crystal & space group & system & method & remark & result & experiment \\
\hline
scandium aluminum nitride ScAlN$_2$ & R$\bar{3}$m & fixed InAlN$_2$ cell & LDA & - & G$_{Hill}$ 119.1 GPa; Hill Young's modulus E$_H$ 290.9 GPa; stiffness matrix element C11 400.4 GPa; stiffness matrix element C12 96.98 GPa; stiffness matrix element C13 29.61 GPa & - \\
GaBN$_2$ & P3m1 & - & r²SCAN & - & average electron effective mass 0.49 m0 & - \\
magnesium tin zinc oxide MgSn$_2$ZnO$_4$ & P4/nmm & external pressure of 4 GPa & PBE+D3(BJ) & - & volume 13.5 Å³/atom & - \\
silver sulfide & Pn$\bar{3}$m & - & PBE & doubtful: it includes the strain energy of another functional's geometry & E$_f$ -0.05 eV atom⁻¹ & Ag2S (P21/c): formation enthalpy -32.61 kJ/mol (298 K) \\
BiSbTe3 & - & sheet & HSE06@PBE & doubtful & E$_{vac}$ − E$_{CBM}$ 4.11 eV & - \\
molybdenum tantalum telluride MoTaTe$_4$ & P$\bar{6}$m2 & - & optB88-vdW & - & volume 28.1 Å³/atom & - \\
4H-silicon carbide & - & - & LDA & doubtful: it includes the strain energy of another functional's geometry & ΔE (vs. R3m phase) -0.02 meV atom⁻¹ & - \\
Sr2MnReO6 & Fm-3m & - & PBE+U & - & magnetic moment 0.40 μ_B/atom & Sr2MnReO6 (double perovskite, P21/c): saturation moment per atom 0.28 μB (4.2 K, at 5 T) \\